At the r²SCAN level, BaGaInSn$_{2}$Sr$_{2}$ (space group No. 44) shows an average distance from Sr to its 7 nearest neighbors of 3.595 angstrom.
According to r²SCAN, Ba$_{2}$GaInSn$_{2}$Sr (space group No. 1) has an average distance from Sr to its 7 nearest neighbors of 3.644 angstrom.
At the HSE level, Sr3CaAl4O10 (space group P1) shows an average distance from Sr to its 7 nearest neighbors of 2.559 angstrom.
At the r²SCAN level, Ba3SrAu6 (space group Amm2) shows an average distance from Sr to its 7 nearest neighbors of 3.446 angstrom.